At the r2SCAN+U+rVV10 level, monoclinic K2MnAuF8 in C2/m, #12 shows a largest atomic moment of 3.24 μB, a magnetisation of 0.00 T and a lead of parallel spins over the best other order of -1 meV per magnetic atom.
According to r2SCAN meta-GGA, cubic MnOs in Pm-3m, #221 has an energy of formation of -0.05 eV per atom.